Computed values

* (101)-oriented alpha-cristobalite SiO2 with 4.9 Q3 Si-OH surface sites per nm², band of the bend of OH bonded to Si (mixed with the Si-O stretch of OH bonded to Si; motion of the slab's own bonds; 3 modes per cell) at the reacting site after the step O-H* + HfI4 → O-HfI3* + HI, 1.6 nm² surface cell: rev-vdW-DF2 (remark: not checked against measurements; the product may have lower forms; less sure, as it couples to atoms that were held) infrared intensity per cell for polarization perpendicular to the surface 150 km/mol
* Si(100)-(2×1), with one OH and one H on each dimer, and every OH on the same side of the row, band of the bend of OH bonded to Si (one mode per cell) at the reacting site after the step O-H* + Hf(NEtMe)4 → O-Hf(NEtMe)3* + HNEtMe, 1.2 nm² cell: GGA-PBEsol (remark: not checked against measurements; the product may have lower forms) infrared intensity per cell for polarization perpendicular to the surface 21 km/mol
* HfO2(-111) (monoclinic, hydroxylated, terminal OH 2.3/nm², bridging OH 2.3/nm²), band of the Mo-O stretch of O bonded to two Hf and Mo (mixed with the symmetric Hf-O stretch of O bonded to two Hf and Mo; one mode per cell) at the reacting site before the step O-MoF5* + H2O → O-MoF4(OH)* + HF (earlier: MoF6 binds at O-H and loses F as HF), 1.3 nm² surface cell: r2SCAN+rVV10 (remark: not checked against measurements; other bonds also changed, which the equation doesn't show) infrared intensity per cell for polarization perpendicular to the surface 88 km/mol
* Ru(0001) with hcp-site O at one-quarter-monolayer coverage in a (2×2) arrangement, band of the C-C stretch of CH bonded to two C and Ru (the 3rd highest in wavenumber of 4 such; one mode per cell) at the reacting site after the step RuCp2 → Ru(C5H5)* + C5H5*, 1.0 nm² surface cell: r2SCAN+rVV10 (remark: not checked against measurements; the product may have lower forms) infrared intensity per cell for polarization perpendicular to the surface 6.6 km/mol